Task: estimate the rev-vdW-DF2 result for the N adatom on the mixed Al/Ru-terminated RuAl(110) surface (N at 1.3 at./nm², strongest binding site).
Answer: frozen-host frequency of the lowest-lying of the three vibrational modes of the nitrogen atom 298 cm-1, N vibrational frequency (second highest of three modes, frozen lattice) 537 cm-1 and wavenumber ν̃ of the highest of three localised nitrogen vibrations in a static lattice 584 cm-1

Task: estimate the r2SCAN result for an excess nitrogen atom in a-Al60Ti40 (single supercell, most stable site, Ti neighbour distances 1.94, 1.98, 2.11, 2.12, 2.14 Å) (remark: a learned potential made the glass).
Answer: N vib. freq. (lowest of 3, fixed host) 299 cm-1, second-highest of the three vibrational frequencies of N in the frozen host 430 cm-1 and wavenumber of the highest of three localised nitrogen modes in a rigid host 633 cm-1

Task: estimate the rev-vdW-DF2 result for subsurface interstitial N beneath the ferromagnetic Co(0001) surface (N coverage 10.5 atoms/nm² (5 per cell), most weakly bound atom at its most stable site 2.15–4.3 Å below the surface, the rest staying adsorbed).
Answer: frozen-host frequency of the lowest-lying of the three vibrational modes of the nitrogen atom 558 cm-1, N vibrational frequency (second highest of three modes, frozen lattice) 576 cm-1 and wavenumber ν̃ of the highest of three localised nitrogen vibrations in a static lattice 583 cm-1

Q: What does rev-vdW-DF2 give for the saddle-point configuration for an inward N hop at the Mo(100) surface (the weakest-bound atom of a 10.1 N atoms/nm² adlayer (8 per cell), others kept on the surface, between its most stable site within 2.15 Å below the surface and that 2.15–4.3 Å deep)?
A: The ν⊥(N) (lower of two modes perpendicular to the path, fixed host) is 603 cm-1 and the higher of the two N vibrational frequencies perpendicular to the path (host atoms fixed) is 665 cm-1.